ScMnRhPt in F-43m by r²SCAN → lightness in the CIE L*a*b* color space 74, a* 3, CIELAB yellow-blue coordinate b* 9, C* value in CIELAB color space 10
Ce5Fe2B6 in R-3m by r²SCAN → lightness in the CIE L*a*b* color space 77, a* 1, CIELAB yellow-blue coordinate b* 0.00, C* value in CIELAB color space 1
LaMgMnSi2 in I-4m2 by r²SCAN → lightness in the CIE L*a*b* color space 74, a* 1, CIELAB yellow-blue coordinate b* 1, C* value in CIELAB color space 1
BaCaLa2Se4 in P2/m by r2SCAN+rVV10 → lightness in the CIE L*a*b* color space 38, a* 8, CIELAB yellow-blue coordinate b* -1, C* value in CIELAB color space 9
La2IrAl8 in P4/mmm by r²SCAN → lightness in the CIE L*a*b* color space 82, a* -2, CIELAB yellow-blue coordinate b* 1, C* value in CIELAB color space 3
La8As3PTe4 in R-3m by r2SCAN+rVV10 → lightness in the CIE L*a*b* color space 59, a* -7, CIELAB yellow-blue coordinate b* -3, C* value in CIELAB color space 7
KLi6ZrO6 in R-3m by r²SCAN → lightness in the CIE L*a*b* color space 23, a* -10, CIELAB yellow-blue coordinate b* -2, C* value in CIELAB color space 10
Y3Mg3CuAuAl in P-6 by r²SCAN → lightness in the CIE L*a*b* color space 84, a* -3, CIELAB yellow-blue coordinate b* 8, C* value in CIELAB color space 9
Y2Cu in Pnma by r²SCAN → lightness in the CIE L*a*b* color space 77, a* -2, CIELAB yellow-blue coordinate b* 9, C* value in CIELAB color space 9
PtB in R-3m by r²SCAN → lightness in the CIE L*a*b* color space 73, a* 1, CIELAB yellow-blue coordinate b* 4, C* value in CIELAB color space 4
Ca2Pt4Zn3Ga in P-4m2 by r²SCAN → lightness in the CIE L*a*b* color space 84, a* -1, CIELAB yellow-blue coordinate b* 8, C* value in CIELAB color space 8
NdSe2 in P4/nmm by r²SCAN → lightness in the CIE L*a*b* color space 57, a* 23, CIELAB yellow-blue coordinate b* 10, C* value in CIELAB color space 25